formula & symmetry & case & theory & remark & result & measured \\
\hline
cubic Ba$_{2}$ZnSeO$_{6}$ & Fm$\bar{3}$m & - & DFT (PBEsol) & - & R(589 nm) 15.31 %; real part of the complex refractive index at 589 nm 2.220; k (589 nm) 0.341; real part of the complex refractive index at 193 nm 2.774; k (193 nm) 0.700 & - \\
rhombohedral PdCu & R$\bar{3}$m & under 3 GPa & DFT (r2SCAN) & - & R(589 nm) 65.65 %; real part of the complex refractive index at 589 nm 2.133; k (589 nm) 3.876; real part of the complex refractive index at 193 nm 1.095; k (193 nm) 1.649 & - \\
Hf2S3 & C2/m & - & DFT (PBEsol) & - & R(589 nm) 34.64 %; real part of the complex refractive index at 589 nm 1.670; k (589 nm) 1.758; real part of the complex refractive index at 193 nm 2.456; k (193 nm) 1.842 & - \\
hexagonal Hf$_{3}$NbC$_{2}$Si$_{2}$ & P$\bar{6}$m2 & - & DFT (PBEsol) & - & R(589 nm) 47.63 %; real part of the complex refractive index at 589 nm 3.242; real part of the complex refractive index at 193 nm 1.958; k (193 nm) 2.273 & - \\
orthorhombic In$_{5}$GaAs$_{3}$Sb$_{3}$ & Pmm2 & - & DFT (r2SCAN) & - & R(589 nm) 39.04 %; real part of the complex refractive index at 589 nm 3.943; real part of the complex refractive index at 193 nm 0.956; k (193 nm) 2.238 & - \\
hexagonal Ta$_{2}$MoS$_{4}$Se$_{2}$ & P$\bar{6}$m2 & (0001)-plane biaxial strain: -1.5% & rev-vdW-DF2 & - & R(589 nm) 36.10 %; real part of the complex refractive index at 589 nm 3.909; k (589 nm) 0.610; real part of the complex refractive index at 193 nm 1.999; k (193 nm) 2.155 & - \\
tetragonal Cu$_{3}$BiSe$_{4}$ & I$\bar{4}$2m & - & DFT (PBEsol) & - & R(589 nm) 30.89 %; real part of the complex refractive index at 589 nm 2.846; k (589 nm) 1.296; real part of the complex refractive index at 193 nm 1.637; k (193 nm) 2.179 & - \\
monoclinic HBr$_{3}$ & P2$_{1}$/m & - & HSE06+D3(BJ) & - & R(589 nm) 18.38 %; real part of the complex refractive index at 589 nm 2.462; k (589 nm) 0.283; real part of the complex refractive index at 193 nm 2.112; k (193 nm) 0.836 & - \\
MgGa2Te4 & I422 & at 4 GPa & DFT (PBEsol) & - & R(589 nm) 48.66 %; real part of the complex refractive index at 589 nm 4.749; k (589 nm) 1.987; real part of the complex refractive index at 193 nm 1.168; k (193 nm) 2.383 & - \\
orthorhombic ZnTi$_{2}$O$_{4}$ & Cmcm & - & DFT (PBEsol) & - & R(589 nm) 36.36 %; real part of the complex refractive index at 589 nm 1.245; k (589 nm) 1.669; real part of the complex refractive index at 193 nm 2.425; k (193 nm) 1.250 & - \\
URu2Si2 & I4/mmm, #139 & - & DFT (PBEsol) & not the ground state & R(589 nm) 60.60 %; real part of the complex refractive index at 589 nm 4.212; k (589 nm) 3.949; real part of the complex refractive index at 193 nm 2.274; k (193 nm) 1.845 & - \\
PbSnSTe & I-4m2 & - & DFT (PBEsol) & - & R(589 nm) 64.78 %; real part of the complex refractive index at 589 nm 4.726; k (589 nm) 4.570; real part of the complex refractive index at 193 nm 1.293; k (193 nm) 1.804 & - \\
triclinic CaNbVO$_{6}$ & P1 & - & DFT (r2SCAN) & doubtful: two programs disagree under PBEsol & R(589 nm) 17.06 %; k (193 nm) 1.302 & - \\
cubic CdTe & Pm$\bar{3}$m & - & DFT-LDA & - & R(589 nm) 60.14 %; real part of the complex refractive index at 589 nm 2.239; k (589 nm) 3.461; real part of the complex refractive index at 193 nm 0.849; k (193 nm) 2.079 & CdTe (F-43m): refractive index = 2.67 (at 2000 nm) \\
trigonal Hf$_{2}$Pt$_{3}$Si$_{4}$ & P$\bar{3}$m1 & - & SCAN & - & R(589 nm) 42.84 %; real part of the complex refractive index at 589 nm 3.532; k (589 nm) 2.044; real part of the complex refractive index at 193 nm 2.145; k (193 nm) 1.940 & - \\
tetragonal Nb$_{5}$Mn$_{4}$Ru & P4/mmm & - & revTPSS & - & R(589 nm) 65.39 %; real part of the complex refractive index at 589 nm 4.977; k (589 nm) 4.669; real part of the complex refractive index at 193 nm 0.782; k (193 nm) 2.876 & - \\
orthorhombic VGe$_{2}$ & Pnma & - & DFT (r2SCAN) & - & R(589 nm) 47.63 %; real part of the complex refractive index at 589 nm 4.468; k (589 nm) 2.056; real part of the complex refractive index at 193 nm 1.431; k (193 nm) 3.315 & - \\
MnNiZn4Cd2 & P4/mmm & - & DFT (r2SCAN) & - & R(589 nm) 62.08 %; real part of the complex refractive index at 589 nm 3.152; k (589 nm) 4.001; real part of the complex refractive index at 193 nm 0.769; k (193 nm) 2.099 & - \\
La2Pt4InSn3 & P-4m2 & - & DFT (PBEsol) & - & R(589 nm) 53.05 %; real part of the complex refractive index at 589 nm 2.476; k (589 nm) 3.002; real part of the complex refractive index at 193 nm 1.552; k (193 nm) 1.949 & - \\
rhombohedral CaYSe$_{2}$ & R$\bar{3}$m & (0001)-plane biaxial strain: +4.5% & LAK & - & R(589 nm) 7.047 %; real part of the complex refractive index at 589 nm 1.264; k (589 nm) 0.560; real part of the complex refractive index at 193 nm 2.406; k (193 nm) 1.823 & - \\
trigonal Ga$_{4}$NP$_{3}$ & P3m1 & +2% strain along the [1$\bar{1}$00] axis, no transverse cell relaxation & EV93 & - & R(589 nm) 28.14 %; real part of the complex refractive index at 589 nm 3.243; k (589 nm) 0.225; real part of the complex refractive index at 193 nm 1.754; k (193 nm) 2.771 & - \\
tetragonal MgWCo$_{4}$Ga$_{2}$ & P4/mmm & - & DFT (PBEsol) & - & R(589 nm) 47.68 %; real part of the complex refractive index at 193 nm 1.957; k (193 nm) 2.224 & - \\
tetragonal Nb$_{2}$Ru & I4/mcm & - & DFT (r2SCAN) & - & R(589 nm) 62.03 %; real part of the complex refractive index at 589 nm 3.727; k (589 nm) 4.114; real part of the complex refractive index at 193 nm 1.262; k (193 nm) 2.752 & - \\
SnSe & I4/mmm & - & rev-vdW-DF2 & - & R(589 nm) 58.20 %; k (589 nm) 3.503; real part of the complex refractive index at 193 nm 1.335; k (193 nm) 1.447 & SnSe (Pnma): refractive index = 3.8 (at 589 nm) \\
MgTiN2 & I41/amd & - & DFT (PBEsol) & - & R(589 nm) 45.77 %; real part of the complex refractive index at 589 nm 4.068; k (589 nm) 2.079; real part of the complex refractive index at 193 nm 1.942; k (193 nm) 1.673; lowest optical-branch frequency at the BZ center (negative for an imaginary mode) -120.9 cm-1 & - \\
ZrFeGa5 & P4/mmm & - & WC & - & R(589 nm) 47.61 %; real part of the complex refractive index at 589 nm 3.976; k (589 nm) 2.365; real part of the complex refractive index at 193 nm 1.208; k (193 nm) 2.826 & - \\
tetragonal In & I4/mmm & +2% [001] uniaxial strain & AM05 & - & R(589 nm) 88.37 %; real part of the complex refractive index at 589 nm 1.129; k (589 nm) 5.857; real part of the complex refractive index at 193 nm 0.122; k (193 nm) 1.746 & unstrained In (I4/mmm): refractive index = 1.83 (at 1050 nm, 298 K) \\
Ca6CTeCl6 & P4/mmm & - & DFT (r2SCAN) & - & R(589 nm) 13.42 %; real part of the complex refractive index at 589 nm 2.080; k (589 nm) 0.351; real part of the complex refractive index at 193 nm 1.956; k (193 nm) 0.756 & - \\
VTi2Si3C6 & P3m1 & - & DFT (PBEsol) & - & R(589 nm) 42.38 %; real part of the complex refractive index at 589 nm 4.204; k (589 nm) 1.450; real part of the complex refractive index at 193 nm 1.952; k (193 nm) 1.680 & - \\
hexagonal HgS & P6$_{3}$/mmc & - & DFT-LDA & - & R(589 nm) 28.67 %; real part of the complex refractive index at 589 nm 2.957; k (589 nm) 0.960; real part of the complex refractive index at 193 nm 1.729; k (193 nm) 1.776 & HgS (cinnabar, P3121): refractive index = 2.854 (at 589 nm) \\
trigonal In$_{3}$AlP$_{2}$Sb$_{2}$ & P3m1 & (10$\bar{1}$0)-plane biaxial strain: +1% & DFT-LDA & - & R(589 nm) 42.47 %; real part of the complex refractive index at 589 nm 4.402; k (589 nm) 1.193; real part of the complex refractive index at 193 nm 0.849; k (193 nm) 2.233 & - \\
tetragonal TaMoN & P4/nmm & +2% [001] uniaxial strain & DFT (PBEsol) & doubtful: two programs disagree under PBEsol & R(589 nm) 47.11 %; k (589 nm) 2.523; k (193 nm) 2.281 & - \\